Mg2ZnN2 [No. 137] by HSE06 -> calculated minimum direct band gap 1.53 eV, volumetric mass density 3.86 g/cc